DFT results

When the water-solvated [Zn(C7H3NO4)(H2O)4] complex (octahedral, singlet, ligand bound by 1 carboxyl O and 1 ring N; ligand, in any protonation state: dipicolinate) is calculated with ωB97M-V/SMD//B3LYP-D4 with no outer waters, the Wiberg bond order from Zn to the ligand's carboxyl O is 0.13, the Wiberg bond order from Zn to the ligand's ring N is 0.13, the lowest Wiberg bond order from Zn to water is 0.09 and the highest Wiberg bond order from Zn to water is 0.11.